{"formula": "YPd₂Sb", "sg": "P6₃/mmc", "xc": "hybrid DFT (HSE06)", "remark": "doubtful: it includes the strain energy of another functional's geometry", "E_form [eV atom⁻¹]": -1.11}